DFT results

r2SCAN+rVV10 predicts that YNiGe2 (Cmcm, No. 63) has a mean atomic volume of 17.4 Å3/atom.
r2SCAN predicts that ScHf3N (P3m1) has a formation energy per atom of -0.83 eV/atom.
r2SCAN gives Y2Co2In (Cmmm, No. 65) a magnetic moment per atom of 0.00 μB per atom.
r2SCAN+rVV10 predicts that SmIrSb (Pnma) (remark: 4f levels left out) has a calculated VBM–CBM gap of 0.00 eV.
Boltzmann equation in r2SCAN, with W's mass set to 96 predicts that ZnWN2 (P6_3/mmc, No. 194) (temperature: 300, grain: 50, mass of: W, mass: 96.0) has an orientation-averaged phonon thermal conductivity at room temperature from the Boltzmann transport equation using r²SCAN and a modified mass for one element of 15.39 W/(m K), a largest eigenvalue of κ_lat (r2SCAN, phonon BTE, T = 300 K, one element's mass altered) of 20.26 W/(m K), a κ_lat along the lowest-conductivity axis (T = 300 K, BTE, r²SCAN, mass of one atomic species changed) of 5.66 W/(m K), a ratio of κ_ph along the most conductive direction to that along the least conductive at room temperature with one element assigned a different mass (Boltzmann transport, r²SCAN meta-GGA) of 3.58, an orientationally averaged lattice thermal conductivity κ_l at room temperature with monoisotopic elements and mass substitution on one species (Peierls–Boltzmann equation, r2SCAN) of 16.02 W/(m K) and an average frequency-normalised phonon broadening at room temperature from Boltzmann transport in r2SCAN with a modified mass for one element of 1.32 %.
r2SCAN predicts that Sc3AuO (Imma, No. 74) (temperature: 300) (remark: without scattering by electrons; metallic, and in good metals electrons carry most of the heat; the lattice part leaves out scattering by electrons, so may be too high) has a κ_L along the highest-κ direction at room temperature (r2SCAN, BTE) of 5.65 W/(m K), an isotropic average of the lattice thermal conductivity tensor at room temperature without isotopic disorder (phonon Boltzmann equation, r2SCAN meta-GGA) of 5.31 W/(m K), a BTE-calculated LTC along the a axis at room temperature using r2SCAN of 5.65 W/(m K), a lattice thermal cond. κ_latt ∥ b (T = 300 K, r2SCAN, Boltzmann eq.) of 4.81 W/(m K) and a κ_ph ∥ c (300 K, BTE, r2SCAN) of 5.46 W/(m K).
Experimentally, YVO4 (I41/amd) has a density of 4.22 g/cm³ (298 K). r2SCAN+U predicts that wakefieldite (YVO4) has a crystal density of 4.24 g cm⁻³ and a signed distance to the hull of all other phases (positive above) of -194 meV/atom.
r2SCAN+rVV10 gives Cd4TeSeS2 (I-42m, No. 121) a rigidity modulus of 15 GPa and an elastic modulus of 40 GPa.
phonons alone in r2SCAN, at 300 K predicts that Ti3SiC2 MAX phase has a r2SCAN electron mean free path at room temperature, including any spin-orbit correction of 9.0 nm and a phonon contribution to the electrical resistivity at room temperature at the r2SCAN level, with any spin-orbit coupling (SOC) correction included of 18.80 μΩ·cm.
r2SCAN+rVV10 predicts that K4GeSe4 (Pnma) has a rigidity modulus of 10 GPa and an elastic modulus of 26 GPa.
Boltzmann equation in r2SCAN+U predicts that AgNiCo3O8 (C2/m, No. 12) (remark: without scattering by electrons or spins) has a lattice thermal conductivity anisotropy κ_max/κ_min at room temperature (r2SCAN+U, BTE) of 4.84, a smallest principal value of the lattice thermal conductivity tensor at room temperature from the Boltzmann transport equation with r²SCAN+U of 4.43 W/(m K) and a r2SCAN+U direction-averaged lattice thermal conductivity κ_L at room temperature of 15.02 W/(m K).
r2SCAN gives NaZr2AsTe2 (R-3m, No. 166) a formation energy per atom of -1.24 eV/atom.